Relaxed structures from a DFT study of these cases:
- H2 adsorbed on amorphous Si3N4 with 4.3 NH2 and 4.3 NH per nm², carrying the product of Ru(PhEt)(Et-chd) → Ru(PhEt)* + Et-chd
- the reaction Ru(PhEt)* + H2 → RuH(PhEt·H)* on amorphous Si3N4 with 4.3 NH2 and 4.3 NH per nm², carrying the product of Ru(PhEt)(Et-chd) → Ru(PhEt)* + Et-chd
- the reaction Ru(PhEt)* + H2 → Ru(PhEt)(H2) (which leaves the surface, with the co-reactant's H-H bond parted) on amorphous Si3N4 with 4.3 NH2 and 4.3 NH per nm², carrying the product of Ru(PhEt)(Et-chd) → Ru(PhEt)* + Et-chd
- the reaction Ru(PhEt)* + H2 → Ru(H2)* + PhEt (with the co-reactant's H-H bond parted) on amorphous Si3N4 with 4.3 NH2 and 4.3 NH per nm², carrying the product of Ru(PhEt)(Et-chd) → Ru(PhEt)* + Et-chd

They can include metastable forms and reference structures, such as a clean host or a free molecule. Learned potentials proposed many of the starting structures, and made any amorphous part.

A slab (C8H38N46RuSi31, net moment 2 μB), relaxed in r2SCAN+rVV10 with the first 39 atoms held:
124
Lattice="10.7284 0 0 0.5929 10.8538 0 0 0 27.5" pbc="T T F"
H 2.188 4.547 6
H 5.754 2.33 6.18
H 10.494 4.26 6.169
H 3.997 7.335 6.398
H 6.981 8.052 6.418
H 3.483 2.948 6.589
H 6.258 10.457 6.727
H 5.228 4.858 6.786
Si 1.007 4.578 6.898
H 1.956 8.568 7.009
H 10.335 1.802 7.178
N 3.734 6.919 7.282
Si 5.192 1.868 7.478
N 3.711 2.662 7.536
N 8.811 6.255 7.483
H 2.967 10.382 7.474
N 5.474 0.144 7.553
H 8.732 0.884 7.606
H 11.187 8.916 7.608
N 0.959 6.191 7.706
Si 7.428 7.49 7.714
N 8.138 0.096 7.828
Si 4.791 5.75 7.882
Si 2.231 7.385 7.867
N 10.335 8.554 8.019
N 1.193 3.546 8.276
Si 10.277 6.88 8.401
N 3.258 10.443 8.433
Si 10.619 2.415 8.501
N 6.178 6.616 8.522
Si 6.696 0.455 8.708
N 6.376 2.136 8.84
Si 2.89 3.427 8.774
Si 9.291 9.658 8.783
Si 8.696 4.95 8.914
N 7.897 8.588 8.904
N 9.094 3.269 8.985
N 3.942 4.813 9.137
N 2.371 7.853 9.543
Si 2.267 0.795 9.615
N 0.547 1.143 9.559
Si 3.488 9.26 9.632
Si 7.495 3.03 9.837
N 9.798 5.967 9.784
N 7.278 4.744 9.897
N 3.074 2.266 10.002
N 4.985 8.624 9.991
Si 6.641 8.922 10.04
Si 6.428 6.204 10.22
N 7.109 10.534 10.343
N 9.654 10.539 10.302
Si 3.931 5.09 10.827
N 3.437 10.563 10.804
Si 10.536 0.269 10.892
Si 1.977 7.073 11.111
N 7.021 7.602 11.122
N 5.016 6.28 11.248
N 2.317 5.346 11.322
Si 10.031 5.747 11.439
N 7.786 2.453 11.453
Si 8.442 10.341 11.498
Si 3.664 2.449 11.62
N 4.66 3.781 11.581
Si 4.722 7.946 11.613
N 0.977 9.683 11.598
N 10.515 4.106 11.795
N 0.392 7.041 11.759
N 3.05 8.011 12.121
N 4.744 1.264 12.237
N 10.496 1.359 12.266
Si 9.427 2.764 12.266
N 8.991 8.865 12.327
Si 4.38 10.704 12.266
Si 1.439 4.249 12.372
Si 10.66 8.574 12.415
Si 6.452 1.762 12.54
H 5.108 4.013 12.461
N 8.732 6.031 12.518
N 2.241 2.719 12.599
Si 7.944 7.532 12.552
N 5.252 9.277 12.603
Si 2.15 9.367 12.836
N 7.389 0.378 12.89
Si 1.279 1.404 13.23
H 8.555 5.316 13.216
N 2.942 10.84 13.31
H 5.902 9.166 13.376
H 7.889 10.676 13.727
N 6.18 2.819 13.853
N 8.978 3.191 13.89
N 0.875 8.796 13.869
N 1.245 4.88 14.031
H 0.435 5.5 14.055
N 7.164 7.783 14.07
H 6.837 3.491 14.212
H 5.112 5.448 14.201
H 5.303 2.778 14.346
H 8.462 2.462 14.37
H 9.806 3.355 14.453
H 6.532 7.096 14.464
H 4.368 7.824 14.503
H 0.989 4.055 14.588
H 1.031 8.07 14.566
N 0.798 1.868 14.828
H 7.805 8.078 14.796
C 4.647 5.758 15.133
H 10.789 1.296 15.222
C 4.214 7.1 15.293
H 1.57 1.877 15.487
Ru 2.446 5.813 15.613
H 2.702 9.345 15.748
H 4.733 3.781 16.056
C 4.416 4.811 16.162
H 5.114 9.772 16.191
C 3.538 7.512 16.476
C 3.162 8.956 16.661
C 4.38 9.817 17
H 3.504 0.009 17.138
C 3.72 5.201 17.331
C 3.295 6.547 17.493
H 2.411 9.035 17.452
H 4.868 9.47 17.913
H 3.511 4.473 18.105
H 2.758 6.841 18.387

A slab (C8H40N46RuSi31, net moment 2 μB), relaxed in r2SCAN+rVV10 with the first 39 atoms held:
126
Lattice="10.7284 0 0 0.5929 10.8538 0 0 0 27.5" pbc="T T F"
H 2.188 4.547 6
H 5.754 2.33 6.18
H 10.494 4.26 6.169
H 3.997 7.335 6.398
H 6.981 8.052 6.418
H 3.483 2.948 6.589
H 6.258 10.457 6.727
H 5.228 4.858 6.786
Si 1.007 4.578 6.898
H 1.956 8.568 7.009
H 10.335 1.802 7.178
N 3.734 6.919 7.282
Si 5.192 1.868 7.478
N 3.711 2.662 7.536
N 8.811 6.255 7.483
H 2.967 10.382 7.474
N 5.474 0.144 7.553
H 8.732 0.884 7.606
H 11.187 8.916 7.608
N 0.959 6.191 7.706
Si 7.428 7.49 7.714
N 8.138 0.096 7.828
Si 4.791 5.75 7.882
Si 2.231 7.385 7.867
N 10.335 8.554 8.019
N 1.193 3.546 8.276
Si 10.277 6.88 8.401
N 3.258 10.443 8.433
Si 10.619 2.415 8.501
N 6.178 6.616 8.522
Si 6.696 0.455 8.708
N 6.376 2.136 8.84
Si 2.89 3.427 8.774
Si 9.291 9.658 8.783
Si 8.696 4.95 8.914
N 7.897 8.588 8.904
N 9.094 3.269 8.985
N 3.942 4.813 9.137
N 2.371 7.853 9.543
Si 2.256 0.798 9.61
N 0.535 1.136 9.563
Si 3.474 9.264 9.641
Si 7.492 3.032 9.845
N 9.787 5.985 9.788
N 7.28 4.751 9.906
N 3.075 2.262 9.995
N 4.977 8.641 9.991
Si 6.626 8.932 10.013
Si 6.407 6.206 10.219
N 7.112 10.534 10.343
N 9.667 10.493 10.313
Si 3.92 5.077 10.828
N 3.396 10.567 10.808
Si 10.542 0.248 10.908
Si 2.002 7.063 11.105
N 4.997 6.275 11.225
N 6.946 7.642 11.151
N 2.303 5.332 11.293
Si 10.039 5.758 11.442
N 7.774 2.454 11.464
Si 8.44 10.295 11.494
Si 3.639 2.442 11.624
N 4.64 3.775 11.608
Si 4.778 7.946 11.631
N 0.974 9.676 11.672
N 10.497 4.112 11.757
N 0.417 7.042 11.761
N 3.072 8.01 12.122
N 4.715 1.249 12.237
N 10.46 1.357 12.263
Si 9.428 2.774 12.256
N 8.973 8.823 12.342
Si 4.319 10.705 12.276
Si 1.408 4.237 12.371
Si 10.644 8.54 12.411
Si 6.428 1.739 12.534
H 5.081 4.011 12.492
N 8.763 6.053 12.543
N 2.199 2.697 12.57
Si 7.89 7.498 12.579
N 5.212 9.288 12.687
N 7.269 0.277 12.862
Si 2.169 9.318 12.92
H 6.172 9.57 12.86
H 8.429 5.267 13.088
Si 1.245 1.394 13.248
N 2.899 10.839 13.322
H 7.582 -0.001 13.779
N 6.231 2.801 13.851
N 9.07 3.241 13.893
N 1.221 4.796 13.998
N 6.959 7.427 14.004
N 0.827 8.674 13.957
H 0.835 5.731 14.117
H 7.003 3.354 14.194
H 6.138 7.98 14.193
H 9.836 3.794 14.273
H 8.853 2.492 14.54
H 5.496 2.637 14.521
H 2.071 4.779 14.548
H 11.175 9.43 14.526
H 7.375 7.049 14.841
N 0.791 1.574 14.898
H 0.47 2.483 15.199
Ru 2.395 7.793 15.249
H 3.715 0.132 15.376
H 1.526 1.258 15.518
H 9.351 0.169 15.607
H 4.814 6.146 15.788
H 9.382 10.585 15.836
H 5.141 8.611 16.028
C 4.046 6.752 16.256
C 3.927 0.268 16.438
C 4.227 8.154 16.388
H 2.683 5.092 16.606
H 5.519 10.731 16.643
H 3.951 1.339 16.656
C 2.838 6.161 16.703
C 3.237 8.97 17.01
H 1.909 0.093 17.2
C 1.83 6.968 17.289
C 3.464 10.433 17.295
C 2.041 8.355 17.454
H 0.899 6.519 17.612
H 1.266 8.969 17.901
H 3.741 10.533 18.352

A slab (C8H40N46RuSi31, net moment 2 μB), relaxed in r2SCAN+rVV10 with the first 39 atoms held:
126
Lattice="10.7284 0 0 0.5929 10.8538 0 0 0 27.5" pbc="T T F"
H 2.188 4.547 6
H 5.754 2.33 6.18
H 10.494 4.26 6.169
H 3.997 7.335 6.398
H 6.981 8.052 6.418
H 3.483 2.948 6.589
H 6.258 10.457 6.727
H 5.228 4.858 6.786
Si 1.007 4.578 6.898
H 1.956 8.568 7.009
H 10.335 1.802 7.178
N 3.734 6.919 7.282
Si 5.192 1.868 7.478
N 3.711 2.662 7.536
N 8.811 6.255 7.483
H 2.967 10.382 7.474
N 5.474 0.144 7.553
H 8.732 0.884 7.606
H 11.187 8.916 7.608
N 0.959 6.191 7.706
Si 7.428 7.49 7.714
N 8.138 0.096 7.828
Si 4.791 5.75 7.882
Si 2.231 7.385 7.867
N 10.335 8.554 8.019
N 1.193 3.546 8.276
Si 10.277 6.88 8.401
N 3.258 10.443 8.433
Si 10.619 2.415 8.501
N 6.178 6.616 8.522
Si 6.696 0.455 8.708
N 6.376 2.136 8.84
Si 2.89 3.427 8.774
Si 9.291 9.658 8.783
Si 8.696 4.95 8.914
N 7.897 8.588 8.904
N 9.094 3.269 8.985
N 3.942 4.813 9.137
N 2.371 7.853 9.543
Si 2.258 0.796 9.617
N 0.536 1.133 9.565
Si 3.484 9.262 9.632
Si 7.495 3.029 9.839
N 9.798 5.961 9.781
N 7.277 4.742 9.898
N 3.065 2.268 10.009
N 4.979 8.63 10.007
Si 6.64 8.919 10.043
Si 6.426 6.203 10.216
N 7.108 10.532 10.345
N 9.657 10.501 10.325
Si 3.921 5.097 10.821
N 3.418 10.561 10.809
Si 10.538 0.251 10.911
Si 1.964 7.061 11.087
N 7.04 7.592 11.102
N 5.014 6.285 11.243
N 2.293 5.339 11.254
Si 10.031 5.749 11.438
N 7.782 2.455 11.459
Si 8.428 10.335 11.516
Si 3.645 2.46 11.634
N 4.639 3.794 11.599
Si 4.7 7.942 11.622
N 11.109 7.059 11.722
N 0.975 9.681 11.665
N 10.516 4.114 11.804
N 3.029 7.979 12.133
N 4.723 1.27 12.25
N 10.483 1.364 12.27
Si 9.427 2.776 12.267
Si 4.358 10.707 12.266
Si 1.441 4.283 12.381
Si 10.635 8.554 12.423
N 8.963 8.863 12.395
Si 6.438 1.771 12.547
H 5.075 4.039 12.481
N 8.753 6.042 12.532
N 2.228 2.736 12.62
Si 7.912 7.511 12.555
N 5.253 9.283 12.589
N 7.377 0.387 12.903
Si 2.161 9.326 12.907
Si 1.261 1.417 13.236
H 8.547 5.305 13.199
N 2.918 10.839 13.325
H 5.715 9.135 13.479
H 7.812 10.657 13.713
N 6.187 2.844 13.853
N 9 3.227 13.892
N 1.427 5.107 13.926
N 0.896 8.585 13.906
N 6.996 7.618 14.016
H 0.61 5.687 14.086
H 6.166 7.04 14.105
H 6.873 3.503 14.18
H 8.531 2.501 14.421
H 5.344 2.796 14.401
H 9.837 3.481 14.41
H 1.528 4.484 14.718
H 0.603 9.094 14.729
N 0.766 1.835 14.839
Ru 2.742 7.121 14.899
H 7.539 7.534 14.866
H 10.645 1.398 15.169
H 4.749 10.617 15.294
H 1.487 1.712 15.539
H 5.413 5.912 15.721
H 5.297 8.426 15.73
H 10.27 6.825 15.773
H 9.61 6.484 15.855
C 4.507 6.421 16.039
C 4.444 7.848 16.061
H 2.396 10.399 16.128
C 4.496 10.781 16.342
H 3.763 1.002 16.48
H 3.472 4.577 16.538
C 3.427 5.661 16.551
C 3.298 8.52 16.579
C 3.233 10.023 16.726
C 2.271 6.319 17.023
C 2.213 7.734 17.05
H 5.344 10.478 16.96
H 1.429 5.741 17.388
H 1.331 8.228 17.447
H 2.988 10.249 17.771

A slab (C8H38N46RuSi31, net moment 2 μB), relaxed in r2SCAN+rVV10 with the first 39 atoms held:
124
Lattice="10.7284 0 0 0.5929 10.8538 0 0 0 27.5" pbc="T T F"
H 2.188 4.547 6
H 5.754 2.33 6.18
H 10.494 4.26 6.169
H 3.997 7.335 6.398
H 6.981 8.052 6.418
H 3.483 2.948 6.589
H 6.258 10.457 6.727
H 5.228 4.858 6.786
Si 1.007 4.578 6.898
H 1.956 8.568 7.009
H 10.335 1.802 7.178
N 3.734 6.919 7.282
Si 5.192 1.868 7.478
N 3.711 2.662 7.536
N 8.811 6.255 7.483
H 2.967 10.382 7.474
N 5.474 0.144 7.553
H 8.732 0.884 7.606
H 11.187 8.916 7.608
N 0.959 6.191 7.706
Si 7.428 7.49 7.714
N 8.138 0.096 7.828
Si 4.791 5.75 7.882
Si 2.231 7.385 7.867
N 10.335 8.554 8.019
N 1.193 3.546 8.276
Si 10.277 6.88 8.401
N 3.258 10.443 8.433
Si 10.619 2.415 8.501
N 6.178 6.616 8.522
Si 6.696 0.455 8.708
N 6.376 2.136 8.84
Si 2.89 3.427 8.774
Si 9.291 9.658 8.783
Si 8.696 4.95 8.914
N 7.897 8.588 8.904
N 9.094 3.269 8.985
N 3.942 4.813 9.137
N 2.371 7.853 9.543
Si 2.267 0.795 9.615
N 0.547 1.143 9.559
Si 3.488 9.26 9.632
Si 7.495 3.03 9.837
N 9.797 5.967 9.784
N 7.278 4.744 9.897
N 3.075 2.266 10.002
N 4.985 8.624 9.991
Si 6.64 8.923 10.04
Si 6.427 6.204 10.22
N 7.109 10.534 10.342
N 9.654 10.539 10.302
Si 3.931 5.09 10.827
N 3.438 10.563 10.804
Si 10.537 0.269 10.892
Si 1.977 7.073 11.111
N 7.02 7.602 11.122
N 5.016 6.28 11.248
N 2.317 5.346 11.322
Si 10.031 5.747 11.439
N 7.786 2.452 11.453
Si 8.442 10.342 11.498
Si 3.664 2.448 11.62
N 4.66 3.782 11.582
Si 4.722 7.946 11.613
N 0.977 9.683 11.598
N 10.514 4.105 11.794
N 0.391 7.041 11.759
N 3.05 8.011 12.121
N 4.743 1.264 12.237
N 10.496 1.359 12.266
Si 9.427 2.763 12.265
N 8.991 8.866 12.326
Si 4.38 10.704 12.266
Si 1.439 4.248 12.372
Si 10.66 8.574 12.415
Si 6.452 1.763 12.54
H 5.106 4.014 12.462
N 8.732 6.032 12.518
N 2.241 2.719 12.599
Si 7.944 7.533 12.552
N 5.252 9.277 12.603
Si 2.149 9.367 12.836
N 7.39 0.378 12.89
Si 1.279 1.404 13.23
H 8.554 5.316 13.216
N 2.942 10.84 13.31
H 5.903 9.166 13.375
H 7.886 10.674 13.726
N 6.179 2.819 13.853
N 8.978 3.19 13.889
N 0.874 8.796 13.869
N 1.243 4.879 14.029
H 0.431 5.495 14.053
N 7.166 7.787 14.071
H 6.837 3.49 14.213
H 5.116 5.484 14.207
H 5.301 2.782 14.343
H 8.465 2.459 14.37
H 9.805 3.358 14.452
H 6.536 7.102 14.47
H 4.366 7.857 14.527
H 0.992 4.054 14.588
H 1.032 8.071 14.567
N 0.798 1.867 14.829
H 7.809 8.087 14.793
C 4.645 5.785 15.138
H 10.786 1.297 15.22
C 4.207 7.124 15.309
H 1.569 1.869 15.488
Ru 2.44 5.831 15.602
H 2.719 9.367 15.759
H 4.736 3.801 16.044
C 4.412 4.828 16.158
H 5.103 9.792 16.337
C 3.519 7.522 16.49
C 3.132 8.961 16.686
C 4.329 9.815 17.108
H 3.443 0.002 17.259
C 3.705 5.204 17.325
H 2.34 9.021 17.438
C 3.273 6.546 17.496
H 4.77 9.446 18.036
H 3.493 4.468 18.09
H 2.726 6.829 18.388

A slab (C8H40N46RuSi31), relaxed in r2SCAN+rVV10 with the first 39 atoms held:
126
Lattice="10.7284 0 0 0.5929 10.8538 0 0 0 27.5" pbc="T T F"
H 2.188 4.547 6
H 5.754 2.33 6.18
H 10.494 4.26 6.169
H 3.997 7.335 6.398
H 6.981 8.052 6.418
H 3.483 2.948 6.589
H 6.258 10.457 6.727
H 5.228 4.858 6.786
Si 1.007 4.578 6.898
H 1.956 8.568 7.009
H 10.335 1.802 7.178
N 3.734 6.919 7.282
Si 5.192 1.868 7.478
N 3.711 2.662 7.536
N 8.811 6.255 7.483
H 2.967 10.382 7.474
N 5.474 0.144 7.553
H 8.732 0.884 7.606
H 11.187 8.916 7.608
N 0.959 6.191 7.706
Si 7.428 7.49 7.714
N 8.138 0.096 7.828
Si 4.791 5.75 7.882
Si 2.231 7.385 7.867
N 10.335 8.554 8.019
N 1.193 3.546 8.276
Si 10.277 6.88 8.401
N 3.258 10.443 8.433
Si 10.619 2.415 8.501
N 6.178 6.616 8.522
Si 6.696 0.455 8.708
N 6.376 2.136 8.84
Si 2.89 3.427 8.774
Si 9.291 9.658 8.783
Si 8.696 4.95 8.914
N 7.897 8.588 8.904
N 9.094 3.269 8.985
N 3.942 4.813 9.137
N 2.371 7.853 9.543
Si 2.254 0.797 9.613
N 0.533 1.138 9.565
Si 3.476 9.261 9.643
Si 7.491 3.033 9.842
N 9.789 5.975 9.78
N 7.278 4.75 9.9
N 3.064 2.268 10.007
N 4.982 8.645 9.992
Si 6.63 8.935 10.015
Si 6.414 6.207 10.221
N 7.112 10.536 10.345
N 9.659 10.505 10.309
Si 3.928 5.079 10.825
N 3.391 10.566 10.814
Si 10.532 0.256 10.905
Si 2.013 7.064 11.105
N 5.004 6.275 11.226
N 6.947 7.648 11.159
N 2.317 5.338 11.299
Si 10.044 5.746 11.431
N 7.769 2.452 11.46
Si 8.443 10.297 11.498
Si 3.634 2.448 11.635
N 4.647 3.774 11.607
Si 4.792 7.948 11.632
N 0.419 7.034 11.726
N 0.953 9.678 11.659
N 10.515 4.101 11.761
N 3.087 8.027 12.105
N 4.709 1.249 12.238
N 10.459 1.356 12.273
Si 9.419 2.784 12.256
N 8.984 8.825 12.344
Si 4.321 10.703 12.284
Si 1.422 4.277 12.389
Si 10.65 8.515 12.412
Si 6.423 1.744 12.531
H 5.051 4.044 12.496
N 8.753 6.036 12.509
N 2.213 2.722 12.617
Si 7.906 7.493 12.58
N 5.219 9.289 12.695
Si 2.164 9.326 12.849
H 6.181 9.576 12.849
N 7.279 0.291 12.863
H 8.524 5.278 13.146
Si 1.241 1.41 13.244
N 2.894 10.828 13.338
H 8.102 10.813 13.787
N 6.218 2.754 13.893
N 8.991 3.274 13.86
N 0.935 8.562 13.899
N 1.27 5.002 13.972
N 7.01 7.43 14.027
H 6.792 3.556 14.097
H 0.403 5.536 14.189
H 6.268 8.071 14.263
H 8.448 2.635 14.427
H 5.344 2.739 14.393
H 9.796 3.573 14.399
H 0.592 9.215 14.599
H 1.357 4.291 14.692
N 0.741 1.825 14.839
H 7.494 7.107 14.853
H 10.577 1.47 15.15
Ru 1.786 6.905 15.183
H 4.979 6.691 15.304
H 1.429 1.669 15.564
H 3.971 8.994 15.581
C 4.046 6.845 15.83
H 3.575 4.734 16.01
C 3.48 8.117 16.002
H 2.026 10.285 16.005
C 3.257 5.744 16.262
H 10.007 5.153 16.433
H 10.392 9.322 16.468
H 9.639 4.571 16.736
C 2.256 8.316 16.74
C 1.76 9.729 16.911
C 2.081 5.901 17.056
H 10.103 0.072 17.178
C 10.996 9.875 17.194
C 1.581 7.203 17.323
H 1.565 5.024 17.433
H 2.324 10.206 17.723
H 0.715 7.344 17.958
H 10.736 9.485 18.179

A slab (C8H40N46RuSi31), relaxed in r2SCAN+rVV10 with the first 39 atoms held:
126
Lattice="10.7284 0 0 0.5929 10.8538 0 0 0 27.5" pbc="T T F"
H 2.188 4.547 6
H 5.754 2.33 6.18
H 10.494 4.26 6.169
H 3.997 7.335 6.398
H 6.981 8.052 6.418
H 3.483 2.948 6.589
H 6.258 10.457 6.727
H 5.228 4.858 6.786
Si 1.007 4.578 6.898
H 1.956 8.568 7.009
H 10.335 1.802 7.178
N 3.734 6.919 7.282
Si 5.192 1.868 7.478
N 3.711 2.662 7.536
N 8.811 6.255 7.483
H 2.967 10.382 7.474
N 5.474 0.144 7.553
H 8.732 0.884 7.606
H 11.187 8.916 7.608
N 0.959 6.191 7.706
Si 7.428 7.49 7.714
N 8.138 0.096 7.828
Si 4.791 5.75 7.882
Si 2.231 7.385 7.867
N 10.335 8.554 8.019
N 1.193 3.546 8.276
Si 10.277 6.88 8.401
N 3.258 10.443 8.433
Si 10.619 2.415 8.501
N 6.178 6.616 8.522
Si 6.696 0.455 8.708
N 6.376 2.136 8.84
Si 2.89 3.427 8.774
Si 9.291 9.658 8.783
Si 8.696 4.95 8.914
N 7.897 8.588 8.904
N 9.094 3.269 8.985
N 3.942 4.813 9.137
N 2.371 7.853 9.543
Si 2.256 0.799 9.614
N 0.533 1.139 9.573
Si 3.475 9.261 9.644
Si 7.494 3.032 9.848
N 9.796 5.97 9.771
N 7.285 4.755 9.913
N 3.058 2.275 10.014
N 4.982 8.644 9.985
Si 6.627 8.938 10.011
Si 6.411 6.211 10.215
N 7.116 10.536 10.344
N 9.664 10.501 10.312
Si 3.934 5.072 10.832
N 3.397 10.569 10.811
Si 10.539 0.248 10.911
Si 2.014 7.057 11.107
N 5.007 6.274 11.222
N 6.944 7.652 11.157
N 2.322 5.331 11.313
Si 10.046 5.732 11.415
N 7.777 2.472 11.475
Si 8.445 10.283 11.495
Si 3.641 2.452 11.642
N 4.655 3.775 11.622
Si 4.799 7.947 11.628
N 10.509 4.079 11.717
N 0.412 7.02 11.727
N 0.965 9.667 11.659
N 3.095 8.026 12.094
N 4.717 1.251 12.227
N 10.473 1.336 12.298
Si 9.427 2.756 12.275
N 9.003 8.813 12.341
Si 4.334 10.703 12.276
Si 1.403 4.267 12.378
Si 10.666 8.507 12.417
H 5.07 4.031 12.515
N 8.757 6.025 12.512
Si 6.434 1.732 12.552
N 2.216 2.728 12.636
Si 7.914 7.504 12.573
H 8.139 5.244 12.699
N 5.227 9.288 12.687
N 7.258 0.252 12.859
Si 2.178 9.315 12.851
H 6.186 9.575 12.867
Si 1.264 1.396 13.251
N 2.909 10.817 13.333
H 7.652 0.054 13.767
N 6.197 2.754 13.903
N 9.025 3.058 13.934
N 0.957 8.541 13.896
N 1.134 5.017 13.959
H 10.902 5.347 14.049
N 7.014 7.423 14.01
H 8.77 4.019 14.135
H 6.267 8.049 14.265
H 5.384 2.557 14.468
H 7.019 2.948 14.457
H 9.824 2.851 14.532
H 0.622 9.154 14.634
H 1.233 4.309 14.682
H 7.472 7.043 14.826
N 0.775 1.787 14.866
H 4.997 6.419 15.017
Ru 1.857 6.834 15.114
H 0.102 1.149 15.276
H 4.148 8.784 15.38
H 1.55 1.858 15.516
C 4.111 6.625 15.605
H 3.54 4.545 15.832
C 3.638 7.932 15.83
H 2.356 10.203 15.984
C 3.298 5.571 16.102
H 10.011 5.373 16.268
H 9.579 4.797 16.492
H 10.688 9.417 16.574
C 2.492 8.2 16.663
C 2.109 9.641 16.892
C 2.186 5.8 16.97
H 10.571 0.099 17.34
C 1.792 7.125 17.286
C 0.654 9.883 17.281
H 1.637 4.954 17.374
H 2.756 10.056 17.676
H 0.982 7.31 17.982
H 11.154 9.462 18.26

A slab (C8H38N46RuSi31, net moment 2 μB), relaxed in r2SCAN+rVV10 with the first 39 atoms held:
124
Lattice="10.7284 0 0 0.5929 10.8538 0 0 0 27.5" pbc="T T F"
H 2.188 4.547 6
H 5.754 2.33 6.18
H 10.494 4.26 6.169
H 3.997 7.335 6.398
H 6.981 8.052 6.418
H 3.483 2.948 6.589
H 6.258 10.457 6.727
H 5.228 4.858 6.786
Si 1.007 4.578 6.898
H 1.956 8.568 7.009
H 10.335 1.802 7.178
N 3.734 6.919 7.282
Si 5.192 1.868 7.478
N 3.711 2.662 7.536
N 8.811 6.255 7.483
H 2.967 10.382 7.474
N 5.474 0.144 7.553
H 8.732 0.884 7.606
H 11.187 8.916 7.608
N 0.959 6.191 7.706
Si 7.428 7.49 7.714
N 8.138 0.096 7.828
Si 4.791 5.75 7.882
Si 2.231 7.385 7.867
N 10.335 8.554 8.019
N 1.193 3.546 8.276
Si 10.277 6.88 8.401
N 3.258 10.443 8.433
Si 10.619 2.415 8.501
N 6.178 6.616 8.522
Si 6.696 0.455 8.708
N 6.376 2.136 8.84
Si 2.89 3.427 8.774
Si 9.291 9.658 8.783
Si 8.696 4.95 8.914
N 7.897 8.588 8.904
N 9.094 3.269 8.985
N 3.942 4.813 9.137
N 2.371 7.853 9.543
Si 2.26 0.794 9.617
N 0.538 1.141 9.567
Si 3.486 9.262 9.631
Si 7.496 3.029 9.84
N 9.806 5.958 9.788
N 7.275 4.742 9.893
N 3.083 2.259 9.992
N 4.978 8.627 10.005
Si 6.637 8.916 10.04
Si 6.424 6.201 10.216
N 7.1 10.529 10.342
N 9.642 10.519 10.318
Si 3.926 5.098 10.82
N 3.419 10.559 10.81
Si 10.522 0.268 10.903
Si 1.961 7.079 11.099
N 7.039 7.588 11.097
N 5.01 6.289 11.244
N 2.302 5.353 11.276
N 7.787 2.46 11.459
Si 10.033 5.745 11.452
Si 8.418 10.333 11.512
Si 3.667 2.449 11.611
N 4.652 3.794 11.596
Si 4.695 7.946 11.623
N 0.958 9.678 11.609
N 10.525 4.111 11.838
N 11.109 7.053 11.761
N 3.026 7.999 12.141
N 4.736 1.264 12.232
N 10.486 1.355 12.28
Si 9.418 2.762 12.289
Si 1.461 4.248 12.346
Si 4.368 10.707 12.269
Si 10.628 8.577 12.425
N 8.951 8.856 12.378
Si 6.441 1.773 12.549
H 4.988 4.081 12.511
N 8.735 6.025 12.526
N 2.231 2.709 12.558
Si 7.908 7.502 12.55
N 5.252 9.279 12.595
Si 2.135 9.372 12.842
N 7.374 0.384 12.891
Si 1.278 1.42 13.229
H 8.586 5.31 13.232
N 2.928 10.839 13.319
H 5.764 9.128 13.457
H 7.883 10.693 13.737
H 1.254 6.007 13.848
N 6.207 2.793 13.898
N 8.989 3.201 13.912
N 1.527 5.03 13.946
N 0.851 8.815 13.875
N 6.985 7.602 14.017
H 6.797 3.594 14.063
H 6.252 6.909 14.14
H 5.271 2.947 14.255
H 8.375 2.541 14.38
H 9.845 3.219 14.464
H 0.868 4.601 14.592
H 0.949 8.17 14.644
N 0.845 1.981 14.808
H 7.54 7.635 14.863
Ru 3.425 5.018 15.101
H 1.659 2.264 15.347
H 0.287 1.343 15.362
H 6.304 5.327 15.834
H 4.936 7.435 16.018
C 5.288 5.291 16.211
H 2.68 8.385 16.16
C 4.517 6.482 16.324
H 0.523 6.951 16.329
H 5.304 3.136 16.503
C 4.723 4.046 16.596
C 3.199 6.45 16.863
C 2.433 7.74 17.01
C 3.407 4.003 17.119
C 0.921 7.586 17.127
H 11.156 8.557 17.067
C 2.664 5.2 17.26
H 2.978 3.058 17.433
H 1.651 5.145 17.639
H 2.802 8.271 17.897
H 0.635 7.126 18.074
